At the HSE06 ΔSCF on r2SCAN+rVV10 geometries level, an N atom (in C6H18N3Ti; bonded to 2 C and Ti; one of 2 alike) of the adsorbed product of the step Ti(NMe2)4 → Ti(NMe2)3* + NMe2* on bare Si(100), with buckled dimers (p(2×2)) (coverage 0.85 per nm²) (remark: not checked against measurements; the product may have lower forms) shows a shift in nitrogen 1s binding energy from that of nitrogen bonded to 2 C and Ti in gaseous tetrakis(dimethylamino)titanium of 0.59 eV.

According to rev-vdW-DF2 on r2SCAN+rVV10 geometries, one B atom on free-standing monolayer h-BN with a four-atom hole (one B and its three neighbours) (remark: r2SCAN+rVV10 missed the one such barrier measured; bonds of the sheet break open; changing places with one of the sheet's atoms may be far easier; partly strain, at r2SCAN+rVV10's lattice constant) has a TS energy for crossing the sheet (free-atom reference) of -3.33 eV and an energy at the transition state for passing through, with respect to adsorption on the pristine sheet of -2.67 eV.

According to rev-vdW-DF2, the band of the wag of CH2 bonded to two C (mixed with the C-C stretch of CH bonded to two C and Ru; bend of CH bonded to two C and Ru; one mode per cell) at the reacting site before the step O-H* + O-Ru(EtCp)* → (O)2Ru* + EtCpH (earlier: Ru(EtCp)(dmpd) binds at O-H and loses dmpd as Hdmpd; dmpd = 2,4-dimethylpentadienyl) on amorphous SiO₂ slab bearing 4.1 OH per square nanometer of surface (1.5 nm² cell) (remark: such values missed their lab check in r2SCAN+rVV10; one small patch, and a learned potential made the glass) has a harmonic normal-mode frequency of 1299 1/cm.

According to PBEsol ΔSCF on r2SCAN+rVV10 geometries, a Cl atom (bonded to Ti) of intact adsorbed TiCl4 on bare monoclinic ZrO2(-111) (coverage 0.75 per nm²) (remark: not checked against measurements) has a ΔBE(Cl 2p3/2) vs. Cl bonded to Ti in TiCl₄(g) of -1.86 eV.

At the RPBE at r2SCAN's lattice level, the Sc–B complex (Sc_Al–B_Al) in wurtzite aluminium nitride [P6₃mc] (charge +1, Cs symmetry) shows an average B–N bond length over 3 bonds to the defect B of 1.515 Å.

At the PBE0-D3(BJ)//ωB97X-D3(BJ) level, the gas-phase abstraction SiH(N(CH3)2)3 + Br → SiH(N(CH2)(CH3))(N(CH3)2)2 + HBr shows a Δ_rH(298 K) of 8.5 kJ/mol.

According to HSE06 on r2SCAN geometries, an O atom (bonded to 2 In and 2 Zn at 1.90 to 2.15 Å) in amorphous multicomponent oxide with In, Ga and Zn cations in a mole ratio of 5:1:3 (defect-free, quenched sample 6) (remark: such values missed their lab check; a learned potential made the glass) has a ¹⁷O NMR quadrupolar coupling parameter C_Q of -2.01 MHz.

According to rev-vdW-DF2 on r2SCAN+rVV10 geometries, Ca single atom + V_S(top) in free-standing 1T-TiS₂ monolayer (remark: not checked against measurements) has a penetration barrier from above, relative to the landing site of 2.01 eV and an activation energy for passing through the sheet from below, starting from the landing site of 2.49 eV.

At the r2SCAN on RPBE geometries level, Co in an interstitial site at an edge ⟨a⟩ dislocation on the basal plane of cobalt metal [P6₃/mmc] (Burgers vector 1/3⟨11-20⟩, line along ⟨1-100⟩, glide plane (0001), one defect per 8.7 Å of line) (remark: this method missed its lab check in other metals; this method wrongly puts fcc cobalt below hcp; may not be converged with the cell's size) shows an E_b to the dislocation, positive if attractive of 1.56 eV.

According to r2SCAN-D4/SMD//B3LYP-D4, the wet-etch step in which HF in water breaks the Nb-O bond of the Nb₂O₅ cluster model NbO(OH)₂-ONbO(OH)₂ (3 further explicit waters, etchant at 1 mol/L, a path on which the metal first binds the new group) (remark: this method missed its lab check; includes the metal's uptake of water; the metal may hold too few waters; forms with a further bridge, which can be much lower, were left out) has a Gibbs free energy of association of the separated reactants into the reactant complex at 25 °C of -28.2 kJ/mol, a Gibbs energy of activation for TS1 measured from the separated reactants (Nb-F formation and H transfer, 25 °C) of -16.5 kJ/mol, a Gibbs free energy change from the separated reactants to the bond-intact intermediate bearing a new non-water ligand on the metal center at 25 °C of -61.1 kJ/mol, a free energy of the second transition state (Nb–O bond breaking) relative to the isolated reactants at 25 °C of -29.8 kJ/mol and a G_rel of the product complex (25 °C, reference: infinitely separated reactants) of -39.2 kJ/mol.

At the optB88-vdW//rev-vdW-DF2 level, the reaction Ru(Me-amd)2(CO)2* → Ru(Me-amd)2(CO)* + CO* on Al-terminated RuAl(100) precovered with 4.3 C2H5 per nm² (1.61 nm² cell, Me-amd: N,N'-dimethylacetamidinate) (remark: the same calculation in rev-vdW-DF2 missed its lab check on clean surfaces' barriers) shows a forward activation barrier from the adsorbed reactant of 2.07 eV and a transition-state energy referenced to the vapour-phase reactant of 0.79 eV.

According to r2SCAN+rVV10//rev-vdW-DF2, MoO₂Cl₂* → MoOCl₂* + O* on Mo(321) already carrying 7.2 × 10¹⁴ CO/cm² (1.11 nm² cell) (remark: the same calculation in rev-vdW-DF2 missed its lab check on clean surfaces' barriers; the layer rearranges into a higher form than its reference, and a lower one may exist; it may split as it lands) has a forward activation barrier from the adsorbed reactant of 0.48 eV.

According to DD-PBE0 on HSE06 geometries, Tc on Si's site in 4H-SiC [P63mc] (4H polytype, charge +1, spin 1, on the quasi-cubic site of Si, about C3v symmetry, nucleus: Tc with 4 C at 1.97 to 1.99 Å, part of the defect and with the most spin) has a net unpaired spin inside the atomic Voronoi polyhedron of 1.505 electrons.

According to binary-encounter-Bethe (BEB) theory on G0W0 levels//ωB97X-D3(BJ), gaseous [LiI]2 (name: lithium iodide dimer) (remark: not checked against measurements) has an electron-impact ionization rate constant (Maxwellian EEDF, T_e = 2 eV) of 1.2e-15 m³/s, an electron-impact ionization rate constant (Maxwellian EEDF, T_e = 3 eV) of 7.8e-15 m³/s, an electron-impact ionization rate constant (Maxwellian EEDF, T_e = 5 eV) of 4e-14 m³/s and an electron-impact ionization rate constant (Maxwellian EEDF, T_e = 10 eV) of 1.6e-13 m³/s.

At the optB88-vdW//rev-vdW-DF2 level, H loss from adsorbed Si₃H₈ to give SiH₃SiHSiH₃* and H* on the Co/Si termination of CoSi(100) after preadsorption of 3.4 CH₂CHCH₂/nm² (1.17 nm² cell) (remark: the same calculation in rev-vdW-DF2 missed its lab check on clean surfaces' barriers; the layer rearranges into a higher form than its reference, and a lower one may exist; it may split as it lands) shows a forward activation barrier from the adsorbed reactant of 0.51 eV.

According to RPBE on rescaled r2SCAN geometries, Ar trapped at a vacancy of Rh in RhAl [Pm-3m] (remark: not checked against measurements; the small cell strains the interstitial, raising its energy) has a log₁₀ c_v for 50% Ar trapping at 100 °C (c_v in vacancies per host atom) of -78.8, a log₁₀ c_v for 50% Ar trapping at 400 °C (c_v in vacancies per host atom) of -43.5 and a log₁₀ c_v for 50% Ar trapping at 800 °C (c_v in vacancies per host atom) of -27.2.

At the optB88-vdW on rev-vdW-DF2 geometries level, an ordered monolayer of the amine C12H27N (R-NH2 → RNH2*, R = dodecyl) on bare θ-TaN(0001), ending in Ta (4.48 molecules per nm², 1 per cell) (remark: this kind of calculation missed its lab check; such changes were mostly too negative; noisy by about 0.05 eV) shows a ΔΦ of -2.85 eV.

According to transition-state theory on r2SCAN+rVV10, the reaction Ga-O + CH3OH → Ga-OCH3 + H-O of one molecule with one Ga-O bond in amorphous phase of InGaZnO₄ (at one 1.84 Å bond picked for a low transition state, with the attacked Ga bonded to 4 O, and the leaving O to 3 Ga at angles of 114° and 152° to the bond) (remark: not checked against measurements; a learned potential made the glass; other bonds change too; may be several orders of magnitude too high; the search is unsure in glasses with a metal; includes the molecule's move from another atom, where it may react more easily; the attacked bond doesn't fully break; a higher saddle may lie on the way; no tunnelling or back reaction) has a log10 of the rate constant in s⁻¹ from the pre-reaction complex at 25 °C of 6.2.

According to r2SCAN ΔSCF, the Y–S complex (Y_Hf–S_O) in monoclinic hafnium dioxide (charge -1, on the O site with 3 Hf at 2.04 to 2.14 Å, atom: Y with 6 O at 2.16 to 2.36 Å and 1 S at 2.67 Å, part of the defect) (remark: such values missed their lab check, which had only other elements) has an Y 3d binding energy minus that of yttrium substituting for hafnium in charge state -1 of 0.08 eV, an initial-state Y 3d binding-energy shift with respect to the Y_Hf defect with charge -1 of 0.24 eV and a core-hole screening contribution to the Y 3d binding-energy shift with respect to substitutional Y_Hf with charge -1 of -0.16 eV.

At the r2SCAN+rVV10 level, the reaction In(CH3)3(g) → In(CH3)2* + CH3* (dissociative adsorption; In(CH3)2 goes to the P atom and CH3 to the Ga atom) at two bonded surface atoms (bare Ga and bare P) on pristine GaP(110) (1.25 nm² cell) (remark: not checked against measurements) shows a relative energy of the product (non-interacting reactants taken as zero) of -1.78 eV.

At the optB88-vdW on rev-vdW-DF2 geometries level, an ordered monolayer of the thiol C12H26S (R-SH → RS* + ½ H2, R = dodecyl) on bare NiAl(110) surface (3.46 molecules per nm², 2 per cell) (remark: not checked against measurements) shows a per-molecule reaction energy ΔE_r (from the uncoated surface and gaseous reactant, ΔE_r < 0 favorable) of -2.50 eV.

According to r2SCAN+rVV10, a C interstitial defect in ordered Ga₀.₅Al₀.₅Sb [P-4m2] (an ordered alloy) (remark: the spin is unsure; a lower state may be missing) has a number of unpaired electrons (q = +1) of 1, a number of unpaired electrons (q = 0) of 2, a number of unpaired electrons (q = -1) of 1, a number of unpaired electrons (q = -2) of 0.0, a local magnetic moment on the C atom in charge state +1, within its PAW sphere of 0.35 Bohr magnetons and a local magnetic moment on the C atom in charge state 0, within its PAW sphere of 0.38 Bohr magnetons.

According to DD-PBE0 on HSE06 geometries, Ir on Ti's site in tetragonal SrTiO3 [I4/mcm] (charge 0, spin 1/2, about C1 symmetry, nucleus: O with 1 Ir at 1.95 Å, 1 Ti at 2.00 Å and 3 Sr at 2.65 to 2.77 Å, 1.95 Å from the atom with the most spin) (remark: some of the distortion may be the host's own) has an isotropic hyperfine parameter a for ¹⁷O of -5.47 MHz, an A_dip(¹⁷O) (A∥ = A_iso + 2A_dip) of -15.5 MHz, a ¹⁷O NQCC of -5.05 MHz and a net unpaired spin inside the atomic Voronoi polyhedron of 0.097 electrons.

According to r2SCAN on HSE06 geometries, Li on Ga's site in β-Ga2O3 [C2/m] (charge 0, spin 1, on the Ga site with 4 O at a mean 1.84 Å, about C1 symmetry, nucleus: Ga with 6 O at 1.93 to 2.06 Å, 2.02 Å from the atom with the most spin, mean of 2 alike) has a C_Q(⁶⁹Ga) of 12.3 MHz and a net unpaired spin inside the atomic Voronoi polyhedron of -0.008 electrons.

According to r2SCAN+rVV10//rev-vdW-DF2, the surface step Zr(CH₃C(CH₂)CH₃)F₃* → ZrF₃* + CH₃C(CH₂)CH₃* on ZrAl₃(110) (D023 structure, Al-terminated) (remark: this method puts whole depositions too far uphill) has a surface reaction energy ΔE, each adsorbate in its own cell of 0.73 eV.

At the DFT-PBEsol level, B substituting for Si at the coincidence interface of C54 TiSi2(001) with bcc Ta(110) (one solute atom per 1.18 nm², matched at 6:15 surface cells, rotated by 10.7°, Ta strained by 1.6% and 0.2%, with a the shortest axis and c the longest) (remark: the same calculation in r2SCAN missed its lab check; an idealized interface, with no sites tried inside the Ta; may depend strongly on the coverage; the conductor would break within itself first) shows a Rice-Wang change in work of separation per solute atom, solute on the TiSi₂ fracture surface (negative if embrittling) of -0.02 eV.

According to DFT-r2SCAN, t-phase HfO₂ (P42/nmc) doped with 12.5% Y on the cation sublattice and charge-balanced by 3.12% O-site vacancies, with neighbouring-site clustering of the dopants (stress-free, Hf28Y4O62 cell) (remark: the same calculation in r2SCAN+rVV10 missed its lab check; the tetragonal cell has distorted in this method) has a relative energy (polar Pca2_1 phase = 0) of -2.3 meV per formula unit.

At the ωB97M-V//ωB97X-D3(BJ) level, the gas-phase dissociation HfMe(NMe2)⁺ → HfMe + NMe2⁺ (rearranged) (remark: not checked against measurements) shows a ΔE_diss(0 K) of 3.49 eV.

According to rev-vdW-DF2, the reaction Ru(acac)2(CO)2* → Ru(CH3C(O)CHC(CH2)O)(acac)(CO)2* + H* on Ru(10-15) precovered with 5.9 NH per nm² (1.69 nm² cell, acac: acetylacetonate) (remark: this method missed its lab check on clean surfaces' barriers; the search may have missed a lower arrangement of the layer) has a forward activation barrier from the adsorbed reactant of 0.76 eV and a transition-state energy referenced to the vapour-phase reactant of -1.48 eV.

At the HSE06 (partly with r2SCAN force constants) + T-matrix and Boltzmann transport level, Be on C's site in C [Fd-3m] (charge +1, 3 unpaired electrons, no free-carrier scattering, 1e20 defects/cm³) (remark: the same calculation in r2SCAN missed its lab check on dopants that give free carriers; leaves out scattering by the defect's spin or reorientation; from a small supercell, whose images affect the defect strongly) shows a mean phonon-defect scattering rate at 4 THz (force-constant perturbation only) of 0.24 ns⁻¹, a mean phonon-defect scattering rate at 6 THz (force-constant perturbation only) of 1.3 ns⁻¹, a mean phonon-defect scattering rate at 8 THz (force-constant perturbation only) of 4.4 ns⁻¹, a mean phonon-defect scattering rate at 12 THz (force-constant perturbation only) of 64 ns⁻¹, a mean phonon-defect scattering rate at 16 THz (force-constant perturbation only) of 140 ns⁻¹ and a mean phonon-defect scattering rate at 24 THz (force-constant perturbation only) of 110 ns⁻¹.

At the RPBE level, a dangling bond of O3≡Si• type near the Si(110)/SiO₂ interface (4.3 Å into the amorphous SiO2 from interface 2, total charge 0, reaction: Si-H + HCl → Si-Cl + H2) (remark: one path at one site in one model; the reactants have a lower arrangement; not checked against measurements) shows a relative energy of the initial configuration (zero: neutral passivated defect alone + gaseous HCl) of 1.97 eV.

According to DLPNO-CCSD(T)/CBS//B3LYP-D4 plus ωB97M-V/SMD solvation, H₂O₂ + Ga(OH)₂(NHGaF(OH)(H₂O))(H₂O) → GaF(OH)(OOH)(H₂O) + Ga(OH)₂(NH₂)(H₂O) in aqueous solution (undissociated molecules at 1 mol/L in pure water, no explicit solvent) (remark: checked against only a few measurements) has a Gibbs free energy of reaction at 25 °C of 6.3 kJ/mol.